Within r²SCAN, a (100)-oriented surface of SrNiSiN (#129) (5.6 Å thick layer) is found to have an avg. NN distance r_NN of 2.025 Å, a slab thickness between the outermost nuclei of 4.008 Å and a closest atom–atom distance of 1.660 Å.